First-principles data

Q: What does hybrid DFT (HSE06) give for trigonal ordered SrAl0.5Ga0.5SnH (P3m1)?
A: The calculated electronic band gap is 0.92 eV.

Q: What does DFT (r2SCAN) give for orthorhombic K2GaBSe4 (Ama2)?
A: The calculated electronic band gap is 1.10 eV.